formula, symmetry, system, method, density of states within about 0.4 eV of the Fermi energy [states/eV per atom]
Co2AuSi4, R-3m, -, DFT (LDA), 0.396
HfFeB4, #65, "neutral vacancy on the B sublattice (site 3 of 3), 24-atom simulation cell", DFT-PBEsol, 0.368
AuCu, Pmma, "Cd substituting for Au, 1 in 16", SG4, 0.299
HfPd2P2, #164, -, MVS, 0.555